Mg3SeS2 (space group Immm) by r²SCAN -> vibrational free energy (50 K) 38 meV/atom, vibrational free energy (100 K) 36 meV/atom, vibrational free energy (200 K) 22 meV/atom, vibrational free energy (298 K) -2 meV/atom, vibrational free energy (600 K) -118 meV/atom, vibrational free energy (1000 K) -330 meV/atom
BiMgO(PO4) (space group No. 14) by r²SCAN -> vibrational free energy (50 K) 81 meV/atom, vibrational free energy (100 K) 79 meV/atom, vibrational free energy (200 K) 70 meV/atom, vibrational free energy (298 K) 54 meV/atom, vibrational free energy (600 K) -27 meV/atom, vibrational free energy (1000 K) -188 meV/atom
sodium silver sulfide Na3AgS2 (space group No. 72) by r²SCAN -> vibrational free energy (50 K) 30 meV/atom, vibrational free energy (100 K) 26 meV/atom, vibrational free energy (200 K) 6 meV/atom, vibrational free energy (298 K) -26 meV/atom, vibrational free energy (600 K) -164 meV/atom, vibrational free energy (1000 K) -406 meV/atom
Ba2NdSbO6 (space group R-3) by r²SCAN -> vibrational free energy (50 K) 52 meV/atom, vibrational free energy (100 K) 49 meV/atom, vibrational free energy (200 K) 35 meV/atom, vibrational free energy (298 K) 12 meV/atom, vibrational free energy (600 K) -97 meV/atom, vibrational free energy (1000 K) -299 meV/atom
strontium bismuth selenide Sr3Bi2Se6 (space group No. 166) by r²SCAN+rVV10 -> vibrational free energy (50 K) 20 meV/atom, vibrational free energy (100 K) 13 meV/atom, vibrational free energy (200 K) -14 meV/atom, vibrational free energy (298 K) -53 meV/atom, vibrational free energy (600 K) -216 meV/atom, vibrational free energy (1000 K) -493 meV/atom
monoclinic double perovskite Sr2HoNbO6 by r²SCAN -> vibrational free energy (50 K) 55 meV/atom, vibrational free energy (100 K) 53 meV/atom, vibrational free energy (200 K) 41 meV/atom, vibrational free energy (298 K) 20 meV/atom, vibrational free energy (600 K) -81 meV/atom, vibrational free energy (1000 K) -272 meV/atom
Y2GeO5 (space group No. 14) by r²SCAN -> vibrational free energy (50 K) 67 meV/atom, vibrational free energy (100 K) 65 meV/atom, vibrational free energy (200 K) 56 meV/atom, vibrational free energy (298 K) 40 meV/atom, vibrational free energy (600 K) -46 meV/atom, vibrational free energy (1000 K) -216 meV/atom
lanthanum palladium arsenide LaPdAs (space group No. 194) by r²SCAN -> vibrational free energy (50 K) 21 meV/atom, vibrational free energy (100 K) 15 meV/atom, vibrational free energy (200 K) -11 meV/atom, vibrational free energy (298 K) -49 meV/atom, vibrational free energy (600 K) -210 meV/atom, vibrational free energy (1000 K) -482 meV/atom